With r2SCAN meta-GGA, we obtain for La in dilute solid solution in hexagonal WC [#187] a solution energy of La on the W site of 6.88 eV, a heat of solution of lanthanum on the tungsten sublattice at the solubility limit of 7.58 eV, a ΔV per La-for-W substitution of 11.2 Å³ and a solute–vacancy binding energy of La substituting for W of 2.09 eV.